Li4Cr3NiO8 [C2/m] by PBE+U -> formation energy per atom -2.19 eV per atom
willemite-II silicon nitride, (001) in-plane biaxial strain of +2% by DFT-PBEsol -> E_strained − E_unstrained 8.588 meV atom⁻¹, average in-plane stress (tensile positive) 7.215 GPa
TiNbSi4 [Amm2] by SevenNet-0 (machine-learned potential) -> bulk modulus B 145 GPa
Hf4ZrSe10 [P-3m1], +2.4% biaxial strain in the (0001) plane by PBE+D3(BJ) -> unit-cell parameter a 3.812 Å, c-axis lattice parameter 30.04 Å, density 7.008 g/cc, average nearest-neighbor distance 2.689 Å, shortest Hf–neighbor distance in the first coordination shell 2.686 Å, first-shell Hf bond distance (max.) 2.687 Å
InNaO [P4/mmm], +0.5% biaxial strain in the (001) plane by DFT-PBE -> electronic density of states near the Fermi level (within about 0.2 eV) 0.219 states/eV per atom, E_strained − E_unstrained 0.199 meV atom⁻¹, average in-plane stress (tensile positive) 0.391 GPa
CrN (chromium nitride) [I4/mmm], (001) in-plane biaxial strain of -2.4% by PW91 -> total magnetic moment per atom 0.00 μB per atom
Sb2Te3 (antimony telluride), nanosheet, uniaxial ε = +1.6% along the shortest lattice translation by DFT-PBE (remark: without LO-TO splitting) -> top zone-centre optical mode 167 1/cm
Cs2AuBiI6 [P4/mmm] by SCAN (remark: doubtful: it includes the strain energy of another functional's geometry) -> formation energy per atom -0.98 eV per atom